{"compound": "CeTi4Ru5 intermetallic", "space_group": "No. 83", "method": "r2SCAN meta-GGA", "density [g/cm3]": 8.96, "E_hull (compound itself excluded from the hull) [meV/atom]": 148, "E_coh per atom [eV per atom]": 6.04, "Fermi-level density of states [per eV per atom]": 0.52}